First-principles data

- Al5 As6 In1 in #146, neutral In(i) center, 24-atom supercell, elemental reference states: MACE-MPA-0+D3(BJ) (machine-learned potential) formation energy 2.36 eV